Within r2SCAN, La<sub>4</sub>Ge<sub>3</sub> (I-43d, cubic) is found to have a formation energy per atom of -0.97 eV atom⁻¹.